Simulation summary

Within PBEsol, ScZn3InO6 (space group R3m) is found to have a hole eff. mass (directional harmonic avg.) of 1.104 m_e, a VRH shear modulus G of 47.78 GPa, a Young's modulus (Voigt–Reuss–Hill average) of 129.4 GPa, a C11 of 234.1 GPa and a C12 of 149.7 GPa.
ZnIn2SiN4 (space group I-42m) was studied in SOGGA, where its average volume per atom equals 13 Å³ per atom.
Within r2SCAN, InTi (space group Pmma) (in the TiAl lattice) is found to have a density of states N(E) averaged over approximately E_F ± 0.2 eV of 0.844 states/eV per atom and a mean Fermi velocity ⟨v_F⟩ of 2.585 10⁵ m/s.
FeO (space group P42/mmc) (on the lattice of CuO) was studied in LDA+U (remark: doubtful), where its lowest optical-branch frequency at the BZ center (negative for an imaginary mode) equals 96.61 cm^-1.
Within Stillinger-Weber (force field), Zn5S4Se (space group Imm2) is found to have a VRH shear modulus G of 28.04 GPa, a Young's modulus (Voigt–Reuss–Hill average) of 75.46 GPa, a Poisson's ratio (Voigt–Reuss–Hill average) of 0.345, a longitudinal sound velocity v_l (polycrystalline) of 5.243 km/s, an isotropic aggregate V_S of 2.547 km/s and a Θ_D (elastic) of 311.2 K.
Within HSE06, Hg5Se2Te3 (space group R3m) is found to have an average volume per atom of 33 Å³ per atom.
PtPdK4H4 (space group Cmmm) was studied in HSE06, where its theoretical minimum direct energy gap equals 1.751 eV.
MoLaNAs (space group P4/nmm) was studied in r2SCAN, where its density of states N(E) averaged over approximately E_F ± 0.2 eV equals 0.585 states/eV per atom.
Al4GaN2As3 (space group I-4m2) was studied in PBEsol, where its C44 equals 63.29 GPa, its Poisson's ratio (Voigt–Reuss–Hill average) equals 0.299, its Vickers hardness (empirical model) equals 7.075 GPa, its longitudinal sound velocity v_l (polycrystalline) equals 6.193 km/s, its isotropic aggregate V_S equals 3.316 km/s and its Θ_D (elastic) equals 430.7 K.
PdYAs (space group P-6m2) was studied in optB88-vdW, where its average volume per atom equals 21 Å³ per atom.
GaPd2LaMg (space group I-4m2) was studied in HSE06, where its lowest optical-branch frequency at the BZ center (negative for an imaginary mode) equals 77.08 cm^-1.
Within PET-OMat-S (machine-learned potential), NbMg4O5 (space group I4/m) is found to have a lowest optical-branch frequency at the BZ center (negative for an imaginary mode) of 169.0 cm^-1.
PtAlSi (space group P4/nmm) was studied in PBEsol, where its lowest optical-branch frequency at the BZ center (negative for an imaginary mode) equals 99.63 cm^-1, its 300 K lattice-scattering resistivity in the basal plane equals 11.73 μΩ-cm, its phonon-limited resistivity along the c axis at room temperature equals 19.17 μΩ-cm, its total EPC strength λ equals 0.552 and its mean free path l_e of conduction electrons at room temperature equals 8.654 nm.
Within PBEsol, Hf4SrBa3O12 (space group Amm2) is found to have a distance from O to its farthest first-shell neighbor of 2.091 Å.
Within HSE06, KAuF4 (space group I4/mcm) is found to have a theoretical minimum direct energy gap of 4.775 eV.
HfVW (space group P3m1) was studied in PBEsol, where its K_0 equals 185 GPa.
Within r2SCAN, MoTaSiC3 (space group P3m1) is found to have a density of states N(E) averaged over approximately E_F ± 0.2 eV of 0.471 states/eV per atom.
Within SevenNet-l3i5 (machine-learned potential), Be3SO2 (space group Cmc2_1) is found to have an isotropic aggregate V_S of 5.599 km/s and a Θ_D (elastic) of 888.6 K.
Cr2Ni (space group Fd-3m) (on the lattice of Cr2Ir) was studied in r2SCAN, where its density of states N(E) averaged over approximately E_F ± 0.2 eV equals 1.059 states/eV per atom and its maximum site-projected spin moment equals 0.000 μB.
Within rev-vdW-DF2, TiSi2-type Al2Ru (+1.5% uniaxial strain parallel to [010]) is found to have a lowest optical-branch frequency at the BZ center (negative for an imaginary mode) of 123.7 cm^-1.
Within LDA, YNiGa (space group P63/mmc) (remark: doubtful: it includes the strain energy of another functional's geometry) is found to have a ΔE_f of -0.6 eV per atom.
PtNi2Se6 (space group R-3) was studied in r2SCAN+D3(BJ), where its density of states N(E) averaged over approximately E_F ± 0.4 eV equals 0.394 states/eV per atom, its highest Γ-point phonon frequency of the simulation cell equals 273.6 cm^-1 and its ΔH_mix relative to NiSe2 (P-3m1) and PtSe2 (P-3m1) equals 8.751 meV atom⁻¹.
InAg2Sm (space group I4/mmm) was studied in HISS, where its density of states N(E) averaged over approximately E_F ± 0.4 eV equals 0.349 states/eV per atom and its maximum site-projected spin moment equals 5.118 μB.
InAl4SbAs4 (space group R3m) was studied in PET-OMAD-S (machine-learned potential), where its average volume per atom equals 25 Å³ per atom.